First-principles data

zinc tungstate (ZnWO₄) in P2/c, Ge dopant on a W site (GeW), 1-in-4 replacement
functional: AM05
remark: doubtful: it includes the strain energy of another functional's geometry
substitution energy: 6.84 eV